r²SCAN+rVV10 run on BaGa2Se4 (No. 97) finished: Pugh's ratio B/G = 1.68, longitudinal speed of sound = 3.47 km s⁻¹, transverse acoustic velocity = 2.00 km s⁻¹, average speed of sound = 2.22 km s⁻¹, Debye temperature (ΘD) = 216 K, minimum phonon thermal conductivity = 0.45 W/mK
r²SCAN shifted to the HSE06 gap run on TlC3H2S (No. 2) finished: theoretical blueshift of the absorption onset from the bandgap = 0.18 eV, E_onset (direct absorption, α = 10/μm) = 2.83 eV, α_direct at λ = 589 nm = 0.00 per μm, ideal PCE at 0.5 μm absorber thickness (direct transitions only) = 10.9 %
r²SCAN+U run on Cs3CeF6 (No. 225) finished: number of electrons in occupied 2p states per F atom = 5.6, centroid of the occupied F 2p PDOS (E_VBM = 0) = -5.51 eV
r²SCAN+rVV10 shifted to the HSE06 gap run on RhH2F6 (No. 15) finished: theoretical blueshift of the absorption onset from the bandgap = 0.00 eV, E_onset (direct absorption, α = 10/μm) = 4.20 eV, α_direct at λ = 589 nm = 0.00 per μm, ideal PCE at 0.5 μm absorber thickness (direct transitions only) = 7.8 %
r²SCAN+rVV10 run on Rb5PTe (P4/mmm) finished: distance between the nearest rubidium and phosphorus atoms = 3.38 Å, minimum Rb–Rb interatomic distance = 3.62 Å, distance between the nearest rubidium and tellurium atoms = 3.87 Å
DFT-r2SCAN run on ZrVCr (No. 74) finished: modulus of rigidity (G) = 24.2 GPa, tensile modulus = 67.2 GPa, Poisson ratio = 0.39, mass density = 6.52 g/cm3, modulus of hydrostatic compression = 99.4 GPa, elastic anisotropy (universal index) = 0.68
r²SCAN+U run on Co2MnV3(PO4)6 (P1) finished: local magnetic moment on Mn = 3.31 μ_B
DFT-r2SCAN run on BaPd12B6 (No. 166) finished: Re εr at 633 nm wavelength = -1.2, imaginary dielectric function ε2(633 nm) = 18
DFT-r2SCAN run on Sc3Co2In3 (No. 189) finished: atomic volume = 19.2 Å³/atom
DFT-r2SCAN run on SrAgIO6 (No. 149) finished: ΔE_hull = 54 meV/atom, cohesive energy = 3.52 eV/atom, mass density = 5.23 g/cm3, SOC-corrected formation energy = -0.955 eV/atom
DFT-r2SCAN run on Zr4Ta2Ge3C3 (C2/c) finished: plasma energy ħω_p = 3.97 eV, root mean square (RMS) electron velocity on the Fermi surface = 4.87 ×10⁵ m/s, ρ0 × λ = 16.3 ×10⁻¹⁶ Ω m², plasma frequency along the direction where it is lowest = 2.74 eV, ħω_p (max) = 4.52 eV, ρλ product along the best axis = 12.9 ×10⁻¹⁶ Ω m²
DFT-r2SCAN run on Ti2RhPt5 (Pbam) finished: Re εr at 633 nm wavelength = 16, imaginary dielectric function ε2(633 nm) = 43
DFT-r2SCAN run on HfPtZn2 (No. 216) finished: average Bader volume of Hf = 13.1 Å3, average Bader volume of Pt = 23.1 Å3, average Bader volume of Zn = 13.6 Å3
r²SCAN shifted to the HSE06 gap run on AcCuPuO6 (No. 5) finished: theoretical blueshift of the absorption onset from the bandgap = 0.00 eV, E_onset (direct absorption, α = 10/μm) = 2.95 eV, α_direct at λ = 589 nm = 0.00 per μm, ideal PCE at 0.5 μm absorber thickness (direct transitions only) = 11.5 %
r²SCAN+U run on Ca3CoRhO6 (No. 15) finished: hole eff. mass (16° from [10−1]) = 2.9 m₀, hole eff. mass (2° from [101]) = 9.1 m₀, mh* (∥ b) = 19 m₀
r²SCAN+rVV10 run on C22H32N2O5 (No. 1) finished: 45 component of the elastic stiffness tensor in Voigt notation = 1.5 GPa, 46 component of the elastic stiffness tensor in Voigt notation = 0.1 GPa, 56 component of the elastic stiffness tensor in Voigt notation = 0.1 GPa
DFT-HSE06 run on AgPb2MnCl8 (No. 10) finished: maximum absolute local magnetic moment on Mn (atomic-sphere integration) = 4.44 μ_B, maximum absolute local magnetic moment on Ag (atomic-sphere integration) = 0.34 μ_B, maximum absolute local magnetic moment on Cl (atomic-sphere integration) = 0.11 μ_B
DFT-r2SCAN run on CsCd13 (No. 226) finished: number of electrons in occupied 5p states per Cs atom = 6.0, centroid of the occupied Cs 5p PDOS (EF = 0) = -9.45 eV, number of electrons in occupied 4d states per Cd atom = 10, centroid of the occupied Cd 4d PDOS (EF = 0) = -9.37 eV
r²SCAN+rVV10 run on KLiNpTe3 (No. 11) finished: mean Bader effective charge QB of K = 0.82 e, mean Bader effective charge QB of Li = 0.87 e, mean Bader effective charge QB of Np = 1.71 e, mean Bader effective charge QB of Te = -1.13 e
DFT-r2SCAN run on Ti4WBi2 (No. 140) finished: minimum W–W interatomic distance = 2.61 Å, distance between the nearest titanium and tungsten atoms = 2.68 Å, distance between the nearest titanium and bismuth atoms = 2.92 Å
DFT-r2SCAN run on CrMnNi2 (No. 139) finished: modulus of rigidity (G) = 102 GPa, tensile modulus = 251 GPa, Poisson ratio = 0.24, mass density = 7.94 g/cm3, modulus of hydrostatic compression = 158 GPa, elastic anisotropy (universal index) = 0.87
DFT-r2SCAN run on NbVRh6 (No. 123) finished: minimum Rh–Rh interatomic distance = 2.66 Å, distance between the nearest vanadium and rhodium atoms = 2.66 Å, distance between the nearest niobium and rhodium atoms = 2.70 Å
DFT-r2SCAN run on Pb2Gd2O7 (Fd-3m) finished: avg. spin mag. moment per Gd (own + induced) = 7 μ_B
r²SCAN+U run on Li4FeO(PO4)2 (No. 12) finished: spin polarization P of the electric current = 100 %